DFT results

BeS3SeZn3 in R3m; DFT-PBEsol; C13: 45.35 GPa; C33: 147.8 GPa; C44: 33.76 GPa; isotropic Poisson ratio (VRH): 0.291; v_L (polycrystal): 5.528 km/s; transverse elastic wave velocity in the polycrystal: 2.999 km/s
BaPtZn in P-6m2; BLYP; C13: 33.72 GPa; C33: 72.30 GPa; C44: 23.08 GPa; isotropic Poisson ratio (VRH): 0.319; v_L (polycrystal): 3.251 km/s; transverse elastic wave velocity in the polycrystal: 1.675 km/s
GeHfO3 in R3m; DFT-PBEsol; C13: 82.98 GPa; C33: 124.9 GPa; C44: 40.87 GPa; isotropic Poisson ratio (VRH): 0.335; v_L (polycrystal): 5.119 km/s; transverse elastic wave velocity in the polycrystal: 2.548 km/s
GaV2 in I4/mmm; DFT-PBEsol; C13: 115.2 GPa; C33: 264.8 GPa; C44: 119.2 GPa; isotropic Poisson ratio (VRH): 0.273; v_L (polycrystal): 6.483 km/s; transverse elastic wave velocity in the polycrystal: 3.624 km/s
TiPtAu in I4mm; DFT-PBEsol; C13: 151.2 GPa; C33: 308.4 GPa; C44: 86.35 GPa; isotropic Poisson ratio (VRH): 0.367
CuIr3 in P4/mmm; hybrid DFT (HSE06); C13: 216.1 GPa; C33: 361.7 GPa; C44: 187.1 GPa; isotropic Poisson ratio (VRH): 0.263; v_L (polycrystal): 5.138 km/s; transverse elastic wave velocity in the polycrystal: 2.915 km/s
Se5SnZn4 in I-4; DFT-PBEsol; C13: 49.00 GPa; C33: 75.16 GPa; C44: 4.05 GPa; isotropic Poisson ratio (VRH): 0.441; v_L (polycrystal): 3.530 km/s; transverse elastic wave velocity in the polycrystal: 1.149 km/s
PSc2Se in R-3m; DFT-PBEsol; C13: 63.14 GPa; C33: 158.4 GPa; C44: 79.32 GPa; isotropic Poisson ratio (VRH): 0.229; v_L (polycrystal): 6.414 km/s; transverse elastic wave velocity in the polycrystal: 3.805 km/s
MnPd5 in P-62m; HISS (remark: not the ground state); C13: 105.5 GPa; C33: 184.0 GPa; C44: 40.55 GPa; highest spin moment of any atom: 4.581 Bohr magnetons; isotropic Poisson ratio (VRH): 0.364; v_L (polycrystal): 4.388 km/s
CaIrLa in P3m1; hybrid DFT (HSE06); C13: 16.68 GPa; C33: 30.86 GPa; C44: 6.74 GPa; isotropic Poisson ratio (VRH): 0.325; v_L (polycrystal): 2.622 km/s; transverse elastic wave velocity in the polycrystal: 1.336 km/s
RbKZn2As2 in P-3m1; DFT-PBEsol; C13: 9.29 GPa; C33: 44.92 GPa; C44: 15.00 GPa; isotropic Poisson ratio (VRH): 0.218; v_L (polycrystal): 4.004 km/s; transverse elastic wave velocity in the polycrystal: 2.403 km/s
AgAuSr in P-6m2; optB88-vdW; C13: 28.61 GPa; C33: 49.38 GPa; C44: 19.73 GPa; isotropic Poisson ratio (VRH): 0.340; v_L (polycrystal): 2.956 km/s; transverse elastic wave velocity in the polycrystal: 1.455 km/s